Computed values

Formula, Space group, Method, Result
cubic dititanium carbide, -, r2SCAN+rVV10, bulk modulus 151 GPa
GaHg2CuS4, No. 82, r2SCAN, magnetization M 0.00 μB per atom